First-principles data

| Compound | Space group | Functional | Remark | Electron effective mass [electron masses] |
|---|---|---|---|---|
| Cs₂Fr₃HBr₄ | C2/m | PBEsol | - | 0.59 |
| Ba₃SSe₂ | P-3m1 | WC | - | 0.39 |
| GaIn₂YN₄ | P3m1 | PBEsol | - | 0.12 |
| AgSO3 | P21/m | r²SCAN | - | 1.11 |
| Zn₂BeS₃ | Imm2 | r²SCAN+D3(BJ)-ATM | doubtful | 0.42 |
| ZnSn₂Pb₂Te₅ | P3m1 | HLE17 | - | 0.25 |
| ZnTlAlSe2STe | P1 | rVV10 | - | 0.13 |
| BeCN₂ | I-4m2 | PBEsol | - | 0.75 |
| Hg₃MgS₃Te | Pmn2₁ | HSE06 | - | 0.11 |
| CaBaPF | P4/nmm | BEEF-vdW | - | 1.21 |
| Na₆OSe₂ | P-3m1 | HSE06 | - | 0.24 |
| NbK₃Se₄ | I-43m | PBEsol | - | 0.94 |
| Rb₅Cs₃Te₄ | Pm | PBEsol | - | 0.25 |
| Mg₄GeS₅ | I4 | PBEsol | - | 0.18 |
| BiLi₂IO₆ | Fm-3m | TASK | - | 0.30 |
| Ag₃NaRb₂Cs₂S₄ | Fmm2 | r²SCAN | - | 0.26 |
| BaMgAsH | P3m1 | GLLB-SC | doubtful | 0.39 |
| Al₄PAsSb₂ | I-42m | r²SCAN | - | 0.22 |
| GaIn₃Zn₂O₈ | R-3m | PBEsol | - | 0.19 |
| AgYS₂ | P2₁2₁2₁ | PBEsol | - | 0.66 |
| Ag2ScInS4 | I-4 | WC | - | 0.38 |
| Sc₂O₂Se | P-3m1 | MS-PBEl | - | 0.78 |
| Al₂In₃P₅ | R3m | r²SCAN+D3(BJ)-ATM | - | 0.38 |
| Y₂InSc₃N₆ | P3m1 | PBEsol | - | 0.31 |
| SnPbMg₂S₄ | P2/m | LDA | doubtful | 0.30 |
| Pt₃Ti₃GeSi₂ | Imm2 | HSE12s | doubtful | 1.51 |
| ZnMg₅S₂Se₂Te₂ | P1 | rMS-RPBEl | - | 0.23 |
| BiK₂LiF₆ | R-3 | HSE06 | - | 1.61 |
| TiZrRa₂O₆ | Fm-3m | PBEsol | doubtful | 0.64 |
| AuCs₂I | Cmcm | WC | - | 0.70 |
| Au2ZnSiS4 | I-4 | r²SCAN | - | 0.16 |
| AlRbSe₂ | I4/mcm | LDA | - | 0.21 |